Calculated properties

- HfPd2Au6, (100) film, about 12 Å thick (on the ordered crystal's own axes), with Hg for the outermost Au: WC DOS within ~0.2 eV of EF 0.387 states/eV per atom
- Mg4La2PtAg(110) surface (space group No. 38), film 5.8 angstroms in thickness: vdW-DF2 DOS within ~0.2 eV of EF 0.866 states/eV per atom
- MoNi5 (space group Cmmm), (100) surface, 3.6 Å film: SCAN+rVV10 DOS within ~0.2 eV of EF 1.441 states/eV per atom
- YZr4N4(001) surface (space group No. 87), film 4.5 angstroms in thickness: r²SCAN DOS within ~0.2 eV of EF 0.405 states/eV per atom
- YbPtSb (space group F-43m), (110) surface, 11.5 Å film: r²SCAN (remark: doubtful) DOS within ~0.2 eV of EF 5.561 states/eV per atom
- UTcC2(001) surface (space group No. 62), film 5.5 angstroms in thickness: GGA-PBEsol DOS within ~0.2 eV of EF 1.358 states/eV per atom
- TiCuAl(11-20) surface (space group No. 187), film 8.4 angstroms in thickness: GGA-PBEsol DOS within ~0.2 eV of EF 1.001 states/eV per atom
- BaAg5Zn2 (space group Immm), (010) surface, 11.4 Å film: GGA-PBEsol DOS within ~0.2 eV of EF 0.412 states/eV per atom
- Hf3ZrC2Sn2(11-20) surface (space group No. 156), film 8.3 angstroms in thickness: GGA-PBEsol DOS within ~0.2 eV of EF 0.504 states/eV per atom
- Mg6Ir2Ag(0001) surface (space group No. 164), film 8.5 angstroms in thickness: TASK DOS within ~0.2 eV of EF 0.265 states/eV per atom
- TaPt2S3Se3 (space group No. 8), two-dimensional (2D) nanosheet, 1-layer: rVV10 DOS within ~0.2 eV of EF 0.455 states/eV per atom
- Ti6In2O(10-10) surface (space group No. 164), film 20.3 angstroms in thickness: HSE DOS within ~0.2 eV of EF 0.595 states/eV per atom
- AuIn8(101) surface (space group No. 139), film 8.2 angstroms in thickness: WC (remark: doubtful) DOS within ~0.2 eV of EF 0.378 states/eV per atom
- Mg8Ag2In(010) surface (space group No. 44), film 7.1 angstroms in thickness: WC DOS within ~0.2 eV of EF 0.366 states/eV per atom
- Cu2HgGeSe2Te2(110) surface (space group No. 42), film 14.9 angstroms in thickness: vdW-DF3-opt2 DOS within ~0.2 eV of EF 0.274 states/eV per atom
- La2Rh2Pd (space group Immm), (100) surface, 9.1 Å film: r²SCAN DOS within ~0.2 eV of EF 0.591 states/eV per atom
- Mo2AsS2(010) surface (space group No. 11), film 9.5 angstroms in thickness: HSE DOS within ~0.2 eV of EF 0.248 states/eV per atom
- FeCo2Pt3Ni2(110) surface (space group No. 99), film 9.4 angstroms in thickness: r²SCAN+rVV10 DOS within ~0.2 eV of EF 0.777 states/eV per atom, spin polarisation in the vicinity of the Fermi level -61.53 %, maximum atom-resolved spin moment 3.279 μ_B
- CoAgCu5(11-20) surface (space group No. 160), film 3.9 angstroms in thickness: r²SCAN DOS within ~0.2 eV of EF 0.322 states/eV per atom, spin polarisation in the vicinity of the Fermi level -22.46 %, maximum atom-resolved spin moment 2.119 μ_B
- MnIr2Al4(0001) surface (space group No. 166), film 20.1 angstroms in thickness: rev-vdW-DF2 DOS within ~0.2 eV of EF 0.439 states/eV per atom, spin polarisation in the vicinity of the Fermi level -38.64 %, maximum atom-resolved spin moment 3.010 μ_B
- LaIrSn3 (space group No. 107): optB88-vdW DOS within ~0.2 eV of EF 0.325 states/eV per atom
- Ba5Mg (space group No. 12): r²SCAN+D3(BJ) DOS within ~0.2 eV of EF 1.427 states/eV per atom
- Sc2CuGa3(11-20) surface (space group No. 156), film 10.5 angstroms in thickness: r²SCAN+D3(BJ)-ATM DOS within ~0.2 eV of EF 0.510 states/eV per atom
- Co4PdAl5(110) surface (space group No. 123), film 6.0 angstroms in thickness: GGA-PBEsol DOS within ~0.2 eV of EF 0.766 states/eV per atom, spin polarisation in the vicinity of the Fermi level -10.08 %, maximum atom-resolved spin moment 0.512 μ_B